Cu1 Fe1 O3 [R-3] by r²SCAN+U => cell volume per atom 9.8 Å³/atom
FePdAl2 [P4/mmm] by r2SCAN meta-GGA => cell volume per atom 13.0 Å³/atom
Ba3P2F4 [C222] by r²SCANh => cell volume per atom 23.4 Å³/atom
Bi1 Ge1 Se4 [P21212] by r²SCAN+rVV10 => cell volume per atom 28.6 Å³/atom